Calculated properties

Formula	Symmetry	System	Theory	Remark	Result
Fe4Pt5Ni	P4/mmm	-	EAM (force field)	-	min. optical phonon freq. at Γ (imag. as negative) 41.11 cm^-1
Pt₂BiTe₃	P3̄m1, no. 164	-	DFT (PBEsol)	-	N(E) within ~0.4 eV of E_F 0.418 states/eV per atom
RbKMgH4	I4mm	(100) surface, 6.1 Å film	sX-LDA	doubtful: it includes the strain energy of another functional's geometry	E_surf 0.44 J/m²
Rb₆HgS₄	P6₃mc, no. 186	Tl_Hg defect, 1 of 4 replaced	r2SCAN+D3(BJ)-ATM	-	total spin magnetic moment of the cell 1 μ_B; maximum spin magnetic moment on a single atom 0.176 μ_B